When a surface Rh atom (bonded to 9 Rh, and to N of the adsorbate; 0.2 Å above the adsorbate-free surface's top heavy atom; one of 2 alike) beside intact adsorbed Sn(NMe2)4 on clean (111) surface of rhodium (surface concentration Γ = 1.01 nm⁻²) is calculated with r2SCAN ΔSCF on r2SCAN+rVV10 geometries (remark: its lab check passed, but had no case like this; partly dissociated, with a bond stretched by over 18%; at best metastable, as a reacted form is lower), the core-level Rh 3d5/2 binding energy (from the Fermi level, calibrated to one measured line) is 307.25 eV, the core-level Rh 3d5/2 binding-energy shift (relative to the substrate's own line) is 0.03 eV, the initial-state part of the Rh 3d5/2 shift (relative to the substrate's own line) is -0.19 eV and the final-state (screening) part of the Rh 3d5/2 shift (relative to the substrate's own line) is 0.22 eV.